formula  system  method  remark  result
film of NiO(100) on MnO$_2$(100)  -  r2SCAN+rVV10  -  work of separation W$_{sep}$ 1.52 J m-2; minimum interfacial distance 1.94 Å; dipole potential step across the interface -2.58 eV
amorphous La0.7Si0.3O1.65 on Si  -  r2SCAN  a learned potential made the glass; this method failed its lab check  insulator mass density ρ 5.313 g/cm³; gate dielectric optical permittivity ε$_{opt}$ 3.626
film of AlSb(110) on AgInSe$_2$(110), lattice match 4  -  r2SCAN+rVV10  -  ideal work of separation 0.65 J m-2; minimum distance across the interface 2.40 Å; potential energy step across the interfacial dipole layer -0.16 eV
SiGe(110) on SrMg$_2$As$_2$(0001)  -  r2SCAN+rVV10 with HSE06 band edges  -  valence band offset of SiGe with respect to SrMg$_2$As$_2$ 0.55 eV; conduction band offset of SiGe with respect to SrMg$_2$As$_2$ -0.30 eV
film of SrO$_2$(001) on In$_2$O$_3$(100)  -  r2SCAN+rVV10  -  minimum interfacial distance 2.12 Å
ZnO/MgZnO (Mg fraction 0.3125) interface on In$_{0.25}$Al$_{0.75}$N(0001)  -  HSE06 with spin–orbit coupling  -  conduction band offset of Mg$_{0.3125}$Zn$_{0.6875}$O with respect to ZnO 0.443 eV; calculated band gap of ZnO 2.468 eV; calculated band gap of Mg$_{0.3125}$Zn$_{0.6875}$O 3.147 eV
film of Ti$_3$Ni on amorphous ZrO$_2$  -  r2SCAN  a learned potential made the glass; this method failed a lab check: effective work function on HfO₂  gate electrode EWF 3.688 eV
film of Au(111) on SrCaGe(100)  -  r2SCAN+rVV10  this method failed a lab check: work of separation  work of separation W$_{sep}$ 1.87 J m-2
film of Rh$_3$Ru on amorphous ZrO$_2$  -  r2SCAN  a learned potential made the glass; this method failed a lab check: effective work function on HfO₂  gate electrode EWF 4.644 eV
Pm-3m MgAg(110) on P-3m1 Ag2F(01-11)  -  r2SCAN+rVV10  -  work of separation W$_{sep}$ 2.03 J m-2; minimum interfacial distance 1.91 Å; work function difference (MgAg minus Ag$_2$F) -0.82 eV
In0.5625Ga0.4375As0.1875Sb0.8125/InAs0.5625Sb0.4375 on In0.375Ga0.625Sb(001)  -  HSE06 with spin–orbit coupling  a layer has next to no gap  conduction band offset of InAs$_{0.5625}$Sb$_{0.4375}$ with respect to In$_{0.5625}$Ga$_{0.4375}$As$_{0.1875}$Sb$_{0.8125}$ -0.303 eV; valence band offset of In$_{0.5625}$Ga$_{0.4375}$As$_{0.1875}$Sb$_{0.8125}$ with respect to InAs$_{0.5625}$Sb$_{0.4375}$ 0.174 eV; calculated band gap of In$_{0.5625}$Ga$_{0.4375}$As$_{0.1875}$Sb$_{0.8125}$ 0.157 eV; calculated band gap of InAs$_{0.5625}$Sb$_{0.4375}$ 0.029 eV
Fm-3m CaF2(110) on P31c Si3N4(10-10)  -  r2SCAN+rVV10 with HSE06 band edges  -  valence band offset of CaF$_2$ with respect to Si$_3$N$_4$ -3.47 eV; conduction band offset of CaF$_2$ with respect to Si$_3$N$_4$ -0.12 eV
c-BN(110) on MoSe$_2$(0001)  -  r2SCAN+rVV10 with HSE06 band edges  -  valence band offset of BN with respect to MoSe$_2$ -2.66 eV; conduction band offset of BN with respect to MoSe$_2$ 1.74 eV
interface between Nb(110) and HfO$_2$(110) (polar orthorhombic hafnia type)  -  r2SCAN+rVV10  -  equilibrium interfacial distance d$_0$ 1.51 Å
film of Ti$_5$Si$_3$(0001) on AuZn(111)  -  r2SCAN+rVV10  -  work of separation W$_{sep}$ 3.73 J m-2; minimum interfacial distance 2.47 Å; work function difference (Ti$_5$Si$_3$ minus AuZn) -1.60 eV
MgGeAs$_2$(001) on cubic CuI(100)  -  HSE06  not checked against measurements  valence band offset of MgGeAs$_2$ with respect to CuI -0.70 eV; conduction band offset of MgGeAs$_2$ with respect to CuI -1.72 eV
TiCu$_2$Al contact on α-Ga$_2$O$_3$(0001)  -  r2SCAN  -  interfacial energy γ -1.83 J m-2
InP/Cd$_{0.1875}$Mg$_{0.8125}$S$_{0.125}$Se$_{0.875}$ interface on InP(110)  -  HSE06 with spin–orbit coupling  this method failed a lab check: barrier for electrons  conduction band offset of Cd$_{0.1875}$Mg$_{0.8125}$S$_{0.125}$Se$_{0.875}$ with respect to InP 0.495 eV
Sn_Ge substitutional impurity at the NiGe(001)∥Ge(001) interface  incorporated dose: 1.03x10^14 at/cm2  HSE06  the contact is strongly strained; an idealized interface; the same calculation in r2SCAN failed its lab check  segregation energy relative to bulk germanium -0.56 eV; impurity segregation energy (interface minus bulk NiGe) -0.53 eV; transfer energy from bulk Ge to bulk NiGe -0.04 eV
TaRh$_3$ contact on GaN(0001)  -  r2SCAN  -  interfacial energy γ 1.83 J m-2
Hf5Si3 on Si(111), with segregated Al  -  r2SCAN with HSE06 band edges  this method failed its lab check  electron Schottky barrier 0.43 eV; hole Schottky barrier 0.69 eV
B in place of Si at the interface of Al(001) on Si(001)  1.69×10¹⁴ per cm²  r2SCAN  the contact is strongly strained; a lone dopant may differ; an idealized interface; this method failed its lab check  site energy w.r.t. the main interface site (substitutional, bulk-like Si) 0.54 eV; relative energy ΔE (Si site, Si atomic layer 6, main interface site = 0) 0.46 eV; solute energy relative to the main interface site (Si site, third atomic layer on the Si side) 0.34 eV; site energy when replacing a host atom in the second silicon atomic layer, with the main interface site taken as zero 0.21 eV; relative energy when substituting for Si in the first Si atomic layer (main interface site = 0) 0.00 eV; E$_{rel}$ of an interstitial in bulk Al vs. the main interface site 0.85 eV
film of CuPb on amorphous Al$_2$O$_3$  -  r2SCAN with HSE06 band edges  a learned potential made the glass; doubtful  hole Schottky barrier 4.169 eV
RhTe contact on 6H-SiC(000$\bar{1}$)  -  r2SCAN with HSE06 band edges  this method failed its lab check  electron Schottky barrier 1.59 eV; hole Schottky barrier 1.32 eV